Computed values

Ba2SnS4 [P21/c] (temperature: 300) was studied in Boltzmann equation in PBEsol, where its PBEsol-BTE ⟨κ_lat⟩ at 300 K equals 0.545 W/(m K), its lattice thermal conductivity along the least conductive direction at 300 K (BTE, PBEsol) equals 0.48 W/(m K), its lattice thermal conductivity anisotropy κ_max/κ_min at 300 K (PBEsol, BTE) equals 1.29, its PBEsol-BTE average phonon linewidth normalized by frequency at 300 K equals 5.08 % and its fraction of lattice thermal conductivity due to wave-like tunneling at 300 K from the Boltzmann transport equation with PBEsol equals 35.00 %.
RbBiO2 [C2/c] was studied in strained cells' stresses (r2SCAN+rVV10), where its longitudinal elastic modulus (AMSET input) equals 55 GPa.
Within Boltzmann equation in r2SCAN, CdZnS2 [P-4m2] is found to have a proportion of κL due to wave-like phonon tunnelling at 300 K (Boltzmann equation, r2SCAN) of 0.43 %, a maximum-to-minimum directional phonon thermal conductivity ratio at 300 K from the r²SCAN functional of 1.08, a r2SCAN phonon thermal conductivity κph in the direction of poorest heat conduction at 300 K of 13.32 W/(m K), an average frequency-normalised phonon broadening at 300 K at the r2SCAN level of 1.1 % and a κl,avg (300 K, phonon BTE, r2SCAN) of 14.03 W/(m K).
Ag3AsSe4 [Pmn21] was studied in an optimally tuned hybrid (PBE-based, with a spin-orbit correction), where its theoretical difference between the minimum direct gap and the fundamental gap with the optimally tuned hybrid functional equals 0.02 eV.
Ti5BSb3 [P63/mcm] was studied in r²SCAN, where its magnetization M equals 0.00 Bohr magnetons per atom.
Within HSEsol, AgCdAlTe₃ [C222₁, no. 20] is found to have an average volume per atom of 31.1 A^3/atom.
Within r²SCAN, SrAg₂Bi₂ [P4/nmm, no. 129] is found to have a magnetization M of 0.00 Bohr magnetons per atom.
Ca3ZnO4 [P4/mmm] was studied in r2SCAN+rVV10, where its modulus of elasticity in shear equals 82 GPa and its elastic modulus equals 202 GPa.
V₂AlN [P6₃/mmc, no. 194] was studied in GGA-PBEsol, where its modulus of elasticity in shear equals 137 GPa and its elastic modulus equals 331 GPa.
The (211) surface of ThBi [Pm-3m] was studied in r²SCAN, where its work function φ equals 3.64 eV.
Within r2SCAN, with independent particles, Sc₄Os₇Ge₆ [Im3̄m, no. 229] is found to have a film k at 365 nm of 2.65 and a film n at 365 nm of 3.52.
Mg2Ge2As3P [C2] was studied in r²SCAN, where its magnetization M equals 0.00 Bohr magnetons per atom.